Simulation summary

In₂Al₃N₃P₂ [#160], +3% uniaxial deformation along [0001], cell otherwise fixed by r2SCAN → D(E) averaged from about 0.2 eV below to about 0.2 eV above E_F 0.069 states/eV per atom, E(ε) − E(0) 11.44 meV/atom, applied uniaxial stress (σ > 0 for tension) 7.690 GPa
LaPtGe₂ [#63], uniaxially strained by +2.4% along [010] by PBEsol → cell volume per atom 20.8 A^3/atom
GeSi₂ [#156] by PET-MAD-S 1.6 (machine-learned potential) → cell volume per atom 21.0 A^3/atom
ordered InBr₀.₈I₀.₂ [#12], +3.6% [001]/[010] shear strain by PBEsol (remark: doubtful) → hole effective mass (harmonic mean over directions) 0.212 m_e
Pt3Ag5 [R-3m] by PET-MAD-S 1.6 (machine-learned potential) → second-order elastic constant C44 26.95 GPa, Hill-averaged Poisson ratio 0.364, longitudinal acoustic velocity (polycrystalline average) 3.656 km s⁻¹, isotropic aggregate V_S 1.692 km s⁻¹, Debye temperature from elastic wave velocities 223.5 K
ReMoTe₄, atomically thin sheet by optB86b-vdW → WF 4.53 eV
C₂₀H₁₆Br₂ [#2], under 3 GPa by HSE06+D3 → calculated minimum direct band gap 4.159 eV
Ti₈Ru₃Ag [#123] by HSE12s → D(E) averaged from about 0.4 eV below to about 0.4 eV above E_F 0.632 states/eV per atom